Simulation summary

Q: What does HISS give for SnSiO4 (space group I41/a)?
A: The computed smallest direct gap is 5.192 eV.